First-principles data

When Re2SSe3 [P-6m2] (at the lattice parameters of W2SSe3) is calculated with PBE+D3(BJ), the mean density of states in a window of roughly ±0.4 eV centred on E$_{F}$ is 0.829 states/eV per atom and the maximum site-projected spin moment is 0.000 μB.
We ran DFT (PBE) on Cd$_{3}$Hg$_{3}$STe$_{5}$ [Pmmm, No. 47] (at 1.5 gigapascals) and found that its mean density of states in a window of roughly ±0.4 eV centred on E$_{F}$ is 0.369 states/eV per atom.
When Mg$_{3}$Ru$_{2}$ [P4$_{1}$32, No. 213] ((001)-plane biaxial strain: +1%) is calculated with SCAN, the mean density of states in a window of roughly ±0.4 eV centred on E$_{F}$ is 0.469 states/eV per atom.
When CaMgO$_{8}$Pt$_{6}$ [Pm$\bar{3}$, No. 200] ((110)-plane biaxial strain: +3%) is calculated with LAK (remark: doubtful), the mean density of states in a window of roughly ±0.4 eV centred on E$_{F}$ is 0.191 states/eV per atom.
When Si8C7Ge [P3m1] (at 4 GPa) is calculated with rev-vdW-DF2, the mean density of states in a window of roughly ±0.4 eV centred on E$_{F}$ is 0.109 states/eV per atom.
We ran DFT (PBEsol) on lithium iron nitride (Li$_{3}$FeN$_{2}$) [Ibam, No. 72] and found that its mean density of states in a window of roughly ±0.4 eV centred on E$_{F}$ is 0.374 states/eV per atom, its degree of spin polarisation around E$_{F}$ is -31.27 % and its maximum site-projected spin moment is 0.596 μB.
We ran optB88-vdW on Cd$_{8}$PdV$_{3}$ [P4/mmm, No. 123] (remark: not the ground state) and found that its mean density of states in a window of roughly ±0.4 eV centred on E$_{F}$ is 0.806 states/eV per atom, its degree of spin polarisation around E$_{F}$ is 28.42 % and its maximum site-projected spin moment is 2.713 μB.
We ran DFT-LDA on C$_{7}$Si$_{5}$ [Cm, No. 8] ((010) in-plane biaxial strain of +1%, no out-of-plane cell relaxation) and found that its mean density of states in a window of roughly ±0.4 eV centred on E$_{F}$ is 0.101 states/eV per atom.
When VNbO4 [Cmmm] (spins alternating (110) planes) is calculated with r2SCAN meta-GGA, the mean density of states in a window of roughly ±0.4 eV centred on E$_{F}$ is 0.341 states/eV per atom and the maximum site-projected spin moment is 1.324 μB.
We ran DFT (PBEsol) on TiCrAlC [P3m1] (at 2 GPa) and found that its mean density of states in a window of roughly ±0.4 eV centred on E$_{F}$ is 0.612 states/eV per atom.
We ran DFT (PBE) on MoReSe$_{9}$W [P3m1, No. 156] (remark: doubtful) and found that its mean density of states in a window of roughly ±0.4 eV centred on E$_{F}$ is 0.706 states/eV per atom.
We ran DFT (PBE) on ReBiO4 [Cmcm] (-3% uniaxial strain along [001]) and found that its mean density of states in a window of roughly ±0.4 eV centred on E$_{F}$ is 0.226 states/eV per atom.